Calculated properties

| formula | case | method | remark | charge-state transition level (0/2-) under the CBM [eV] |
|---|---|---|---|---|
| O_i in low-density a-InGaZnO4 (ρ = 5.53 g/cm³) | peroxo site, q = 0 geometry: d(O–Zn) = 2.09 Å, d(O–In) = 2.12 Å, d(O′–Zn) = 2.14 Å, d(O′–In) = 2.15 Å | r2SCAN meta-GGA | a learned potential made the glass; not checked against measurements, and a related check on crystals missed; the RPA puts such levels lower in energy; one site in one model | 1.26 |